DFT results

We ran LDA on In substituting for Mo (site 4 of 4) in Mo4Se3Te5 (space group Pm) (12.5% In) and found that its mean density of states in a window of roughly ±0.4 eV centred on EF is 0.400 states/eV per atom. When a Sb-for-Se substitution (site 2 of 4) in Ta2MoWSe8 (space group Imm2) (6.25% Sb) is calculated with PBE+D3(BJ), the mean density of states in a window of roughly ±0.4 eV centred on EF is 0.350 states/eV per atom.